Simulation summary

- N penetration into stepped Rh(211), N coverage 1.4 atoms/nm², from the most stable surface site to the most stable subsurface site up to 2.15 Å deep: RPBE + harmonic transition-state theory on rescaled rev-vdW-DF2 geometries and vibrations (remark: the same calculation in rev-vdW-DF2 missed its lab check) log10 of the rate coefficient in 1/s at 200 °C -3.6, log10 of the rate coefficient in 1/s at 300 °C -0.7, log10 of the rate coefficient in 1/s at 400 °C 1.3
- one NH₃ molecule on a suspended h-BN monolayer with an H-passivated 13-atom hole (three rings sharing one B), one H on each of its 9 rim atoms, transition-state structure for through-plane transport: r²SCAN+rVV10 vertical distance from the center of mass (COM) to the sheet's midplane 0.02 angstrom, in-plane distance from the molecule's centre of mass to the defect centre 0.43 angstrom, acute angle between the line from the molecule's N to the mean of its H and the sheet's normal 89 degrees, molecular Bader charge 0.02 e, shortest contact distance d_min from N in the molecule to H in the sheet 2.41 angstrom, shortest intermolecular H···H separation between guest and sheet 2.26 angstrom
- CuAl₂ (I4/mcm, No. 140), Cd dissolved, element-rich limits at μ_i = μ_i(pure element) or where a vacancy formation energy reaches zero, other compounds neglected: optB86b-vdW on r²SCAN geometries (remark: the same calculation in r2SCAN missed its lab check; this route is in doubt) Cu-rich equilibrium activation enthalpy of diffusion via V_Al, with its most stable site as the zero of energy 1.57 eV, activation energy for Al-vacancy-mediated diffusion at equilibrium under Al-rich conditions, referenced to the most stable site 1.81 eV
- reaction Ir(C2H4)2(Cp)* → Ir(cyclo[CCHCHCHCH])(C2H4)2* + H* on Ir(111) precovered with 5.6 NH per nm², cell cross-section 1.61 nm^2: harmonic transition-state theory on RPBE//rev-vdW-DF2 (remark: the layer rearranges into a lower form than its reference; counts from the reactant's rearranged layer; the search may have missed a lower arrangement of the layer; may be too fast, as any rise to the separated fragments isn't counted; the reactant is unbound in this method, so this means little) lg(k_fwd/s⁻¹) at 200 °C 0.1, lg(k_fwd/s⁻¹) at 300 °C 2.2, lg(k_fwd/s⁻¹) at 400 °C 3.7
- layered hexagonal AlN co-doped with 8.33 cat% In and 8.33 cat% La, held flat, zero external stress, random alloy modelled by one Al₄₀In₄La₄N₄₈ SQS: r²SCAN+rVV10 effective coordination number (ECN) of Al 4.1, mean bond length around Al 1.944 angstrom, effective coordination number (ECN) of In 4.8, mean bond length around In 2.164 angstrom, effective coordination number (ECN) of La 4.7, mean bond length around La 2.327 angstrom
- amorphous indium gallium zinc oxide with an atomic ratio of In:Ga:Zn = 1:3:6, O atom (bonded to 2 Ga and 1 Zn; 2.86 Å from the defect) at an O vacancy holding two H (charge 0; as two H on metals; the missing O was bonded to 1 Ga and 3 Zn; nearest metals Ga at 1.6 Å, Zn at 2.1 Å, Zn at 2.2 Å, Zn at 2.7 Å and Zn at 3.4 Å): r²SCAN (remark: not checked against measurements; a learned potential made the glass; with the core hole its sign may differ) O 1s binding energy shift in the initial-state approximation, relative to the O mean in the pristine film -0.02 eV, initial-state O 1s core-level binding energy shift relative to the same atom in the defect-free structure 0.13 eV
- the aqueous cleavage of the Mo-O bond of MoO2(OH)-OMoO2OH (a cluster model of MoO3) by HF, 1 further explicit water, etchant at 1 mol/L, a path on which the metal first binds the new group: ωB97M-V/SMD//B3LYP-D4 (remark: this method missed its lab check; no saddle was found, so a constrained structure stands in for it; includes the metal's uptake of water; the metal may hold too few waters; forms with a further bridge, which can be much lower, were left out) relative electronic energy of TS2 (Mo-O scission, separated reactants as zero) -25.3 kJ mol⁻¹
- gaseous GaCl2(OMe), name: dichloro(methoxo)gallium: binary-encounter-Bethe (BEB) theory on Hartree-Fock orbitals with an ωB97M-V threshold (remark: this method missed its lab check) σ_max (total electron-impact ionization) 12.5 Å²
- hydroxylated monoclinic HfO₂(001) surface bearing 7.6 bridging OH per nm², reaction O-H* + O-Ta(NMe2)4* → (O)2Ta(NMe2)3* + HNMe2 (later ligand exchange; following O-H* + Ta(NMe2)5 → O-Ta(NMe2)4* + HNMe2; the grafted Ta is bonded to two O and one OH of the surface), slab area 1.06 nm² per cell: r²SCAN+rVV10 (remark: other bonds change too) zero-point correction to ΔE_rxn to the separated products -0.07 eV
- Mn5/Al(111), lowest-energy structure found, unreacted with the surface: r²SCAN+rVV10 (remark: this method missed its lab check; rests on an intact structure that is metastable against reacting with the surface) island binding energy per atom with respect to well-separated adatoms (> 0 if bound) 0.54 eV, adatom detachment energy (one atom, final state an isolated adatom) 0.74 eV, binding energy per atom relative to free atoms (positive = bound) 2.68 eV, splitting energy into 3-atom + 2-atom adsorbed clusters 0.97 eV
- β-ZrF₄(100) carrying one extra ZrF₄ formula unit, reaction Zr* + F* + NH3(g) → Zr(NH2)* + HF(g) at the added Zr atom (originally bonded to 6 F), 1.54 nm^2 surface supercell: RPBE//r²SCAN+rVV10 (remark: not checked against measurements) ligand uptake energy (negative = exothermic) 0.82 eV
- amorphous indium gallium zinc oxide with an atomic ratio of In:Ga:Zn = 3:1:2, O atom (neighbours Ga at 1.86 Å (which has 4 O), Ga at 1.89 Å (4 O), Ga at 1.98 Å (3 O); 3.29 Å from the defect) at an O vacancy (charge 0; the missing O was bonded to 2 In, 1 Ga and 1 Zn; nearest metals In at 1.7 Å, Ga at 1.8 Å, In at 2.7 Å, Zn at 2.7 Å and Ga at 3.6 Å): HSE06 on r²SCAN geometries (remark: such values missed their lab check; a learned potential made the glass) oxygen-17 quadrupolar coupling C_Q 4.93 MHz, EFG tensor asymmetry 0.48
- am-Ga₂O₃, Ga atom (neighbours O at 1.89, 1.91, 1.91, 1.96 and 2.05 Å; nearest metal Ga at 2.86 Å; 2.16 Å from the defect) at an O vacancy (charge +2; the missing O was bonded to 4 Ga; nearest metals Ga at 2.1 Å, Ga at 2.2 Å, Ga at 2.3 Å, Ga at 2.5 Å and Ga at 3.4 Å): r²SCAN (remark: not checked against measurements; a learned potential made the glass; without the cell's charged background, about 0.2 eV higher per unit of positive charge; with the core hole its sign may differ) Ga 1s binding energy shift in the initial-state approximation, relative to the Ga mean in the pristine film 0.62 eV, initial-state Ga 1s core-level binding energy shift relative to the same atom in the defect-free structure 0.81 eV
- (10-10) facet of LaCl₃, reaction La* + 3 Cl* + C2H6(g) → La vacancy + LaCl2(C2H5)(g) + HCl(g) at a top La atom (originally bonded to 8 Cl), 1.96 nm^2 surface supercell: RPBE//r²SCAN+rVV10 (remark: r2SCAN+rVV10 missed its lab check on which materials etch) net reaction energy per atom removed 4.79 eV
- gaseous Ca(OH), name: hydroxocalcium: binary-encounter-Bethe (BEB) theory on G0W0 levels//ωB97X-D3(BJ) (remark: not checked against measurements) total cross section for ionization by electron impact at 50 eV 6.95 Å², total cross section for ionization by electron impact at 70 eV 6.68 Å², total cross section for ionization by electron impact at 100 eV 6.08 Å², total cross section for ionization by electron impact at 200 eV 4.51 Å², total cross section for ionization by electron impact at 500 eV 2.55 Å², total cross section for ionization by electron impact at 1000 eV 1.52 Å²
- B1 MgO, Ti_Mg-Hᵢ complex, charge 0, C3v symmetry, local vibrational mode: the 2nd highest of 2, 2-fold degenerate: r²SCAN H→D isotope shift of the defect's harmonic vibrational frequency -432.9 cm-1, harmonic H/D frequency ratio with the defect's H replaced by D 1.386
- sphalerite ZnSe, point defect Agᵢ: DD-RSH-CAM d_min(Ag–Zn), q = +1 2.65 angstrom
- amorphous Si₂N₂O surface with NH₂, OH and NH densities of 1.7, 3.4 and 3.4 nm⁻², respectively, surface N atom (bonded to H and 3 Si; donating an H bond to O; 2.1 Å below the adsorbate-free surface's top heavy atom) beside intact adsorbed AlCl3, coverage = 0.85/nm2: r²SCAN+rVV10 (remark: one small patch, and a learned potential made the glass; the surface is metastable, as it has a lower form; a bond of the surface opens) bond length d(N-H) 1.05 angstrom, length of the shortest nitrogen–silicon bond 1.82 angstrom, max. N-Si bond distance 1.88 angstrom, donated H-bond length (H···O) 1.80 angstrom
- RhSi (Pnma, No. 62), point defect Be_Rh: r²SCAN Be magnetic moment 0 μ_B, relaxation volume -1.7 Å³, minimum Be-Si distance 2.40 angstrom, minimum Be-Rh distance 2.69 angstrom
- reaction Mo(C3H5)(C5H5)(CO)2 + SiH₂Cl₂ → MoH(C5H5)(CO)2 + SiHCl₂CH₂CHCH₂ in the gas phase: ωB97X-D3(BJ) Mo–C bond distance (reacting bond, first reactant) 2.20 angstrom, BO_Mayer(Mo–C) of the reacting bond in reactant 1 1.98, Hirshfeld charge q_Mo in reactant 1 0.38 e, length of the reacting Si–H bond in the second reactant 1.47 angstrom, second-reactant Mayer bond order for the Si–H bond that undergoes reaction 0.94, Si Hirshfeld charge (reactant 2) 0.35 e
- TiN(111), with a full layer of NH in the places of the next N, reaction N-H* + SiH2(NEt2)2 → N-SiH2(NEt2)* + HNEt2 (first ligand exchange), 0.93 nm² cell: rev-vdW-DF2//r²SCAN+rVV10 (remark: r2SCAN+rVV10 missed its lab check on barriers; a higher saddle may lie on the way; the path ends above the lowest product, and the step's own rise may be far lower) overall reaction barrier, maximum energy rise from any state to a subsequent state, including product desorption 1.19 eV
- pristine Ru(0001) slab, band of the Co-C stretch of C bonded to Co, O and three Ru (one mode per cell) at the reacting site after the step CoCp(CO)2 → Co(C5H5)(CO)* + CO*, supercell cross-section 1.0 nm²: rev-vdW-DF2 (remark: not checked against measurements; the product may have lower forms) absolute IR intensity A per cell (E-field perpendicular to the surface) 9.8 km/mol
- interstitial C near the interface of amorphous Al2O3 on amorphous InGaZn4O7, 1.3 Å into the amorphous Al2O3 from interface 2, bonded to 2 O + 1 Zn at charge +2, bonded to 1 Al + 1 In + 2 O at charge 0: HISS (remark: one site in one model; includes a wider rearrangement of the stack; not converged with the cell's size; its depth differs with its charge; the same calculation in HSE06 missed its lab check) U_eff (q = +1) -0.53 eV
- TaSi₂ (P6₂22, No. 180), free-standing [0001] nanowire (d = 0.65 nm), 15 atoms/cell, cell formula Ta₅Si₁₀, 300 K, I ∥ wire axis: RPBE on rescaled r²SCAN geometries (remark: not checked against measurements; partly reconstructed from the ideal cut) ballistic conductance 2.00 G₀, specific ballistic conductance G_b/A 0.460 ×10¹⁵ S/m², ballistic conductance per area normalized to the bulk value 1.38, fraction of bulk conductivity at the same constant scattering time 0.995